{"formula": "LuAg2", "sg": "I4/mmm", "xc": "DFT (r2SCAN)", "absorptive part of the interband relative permittivity at 0.5 eV": 14, "absorptive part of the interband relative permittivity at 0.75 eV": 11, "absorptive part of the interband relative permittivity at 1 eV": 11, "absorptive part of the interband relative permittivity at 1.25 eV": 20, "absorptive part of the interband relative permittivity at 1.5 eV": 17, "absorptive part of the interband relative permittivity at 2 eV": 12}
{"formula": "Nb4C3P", "sg": "P63/mmc", "xc": "DFT (r2SCAN)", "unscreened Drude plasma energy [eV]": 3.73, "minimum unscreened ħω_p over polarizations [eV]": 3.63, "position of the lowest plasmon resonance [eV]": 22.53, "LSPR quality factor −ε′/ε″ (λ = 633 nm)": 0.28, "percentage of solar radiation absorbed by an opaque slab [%]": 39, "visible transmittance T_vis at a film thickness of 10 nm [%]": 18}
{"formula": "Pd5In2Ge", "sg": "Pbam", "xc": "DFT (r2SCAN)", "In-site Vzz [×10²¹ V/m²]": 6.60, "asymmetry parameter of the electric field gradient at In": 0.17, "In quadrupolar coupling constant CQ (absolute value) [MHz]": 123, "highest-frequency In NQR line [MHz]": 20.5, "Ge-site Vzz [×10²¹ V/m²]": 7.79, "asymmetry parameter of the electric field gradient at Ge": 0.39}
{"formula": "Er3Pd20P6", "sg": "Fm-3m", "xc": "DFT (r2SCAN)", "CIE L*": 74, "a* (CIELAB colour)": 3, "b* coordinate in CIELAB colour space": 6, "CIELAB chroma C*": 7}
{"formula": "FrLuPo2", "sg": "R-3m", "xc": "r2SCAN+rVV10", "avg. Bader charge (Fr) [e]": 0.73, "avg. Bader charge (Lu) [e]": 1.76, "avg. Bader charge (Po) [e]": -1.25}
{"formula": "MgZnIn2", "sg": "P4/mmm", "xc": "DFT (r2SCAN)", "atomic volume [Å3/atom]": 21.2}
{"formula": "Sc3TiFe8", "sg": "R3m", "xc": "DFT (r2SCAN)", "Fermi-level density of states [per eV per atom]": 0.25}
{"formula": "RaSrCe2O6", "sg": "P21/m", "xc": "DFT (r2SCAN)", "energy above the hull (EAH) [meV/atom]": 34, "cohesion energy [eV/atom]": 6.20, "crystal density [g/cm^3]": 6.77, "formation energy E_f calculated with spin–orbit coupling (SOC) [eV/atom]": -3.379}
{"formula": "CrB6H16", "sg": "P-1", "xc": "hybrid DFT (HSE06)", "calculated bandgap [eV]": 3.30}
{"formula": "C6H10EuN3O11P2", "sg": "C2/c", "case": "151Eu Mössbauer spectrum", "xc": "r2SCAN+rVV10", "Eu isomer shift relative to EuF3 [mm/s]": 1.3}
{"formula": "CrO3 (chromium trioxide)", "sg": "P21/c", "xc": "r2SCAN+rVV10", "formation enthalpy [eV/atom]": -1.62, "measured": "CrO3 (Ama2): formation enthalpy = -578 kJ/mol (298 K)"}
{"formula": "YFe(AsO4)2", "sg": "I-4m2", "xc": "hybrid DFT (HSE06)", "magnitude of the largest Fe magnetic moment within atomic spheres [μB]": 4.21}